Simulation summary

| crystal | symmetry | method | calculated minimum direct band gap [eV] |
|---|---|---|---|
| BiGaO3 | Cm | HSE06 hybrid DFT | 4.219 |